the gas-phase ion-pair formation e⁻ + SnH2(NMe2)2 → SnH2(NMe2)⁻ + NMe2⁺ (rearranged) + e⁻; r²SCAN-D4//ωB97X-D3(BJ) (remark: not checked against measurements); thermochemical onset at 0 K: 6.32 eV
gas-phase dissociative electron attachment e⁻ + Pt(OH)(Me-amd) → Pt(Me-amd) + OH⁻, Me-amd: N,N'-dimethylacetamidinato; B2GP-PLYP-D3(BJ)//ωB97X-D3(BJ) (remark: not checked against measurements); thermochemical onset at 0 K: 2.53 eV
the gas-phase ion-pair formation e⁻ + SnMe3(NiPr2) → SnMe3⁻ + NiPr2⁺ (rearranged) + e⁻; B2GP-PLYP-D3(BJ)//ωB97X-D3(BJ) (remark: not checked against measurements); thermochemical onset at 0 K: 5.74 eV
gas-phase dissociative electron attachment e⁻ + Pt(CO)3(SMe2) → Pt(CO)2(SMe2)⁻ + CO; B2GP-PLYP-D3(BJ)//ωB97X-D3(BJ) (remark: not checked against measurements); thermochemical onset at 0 K: 0.29 eV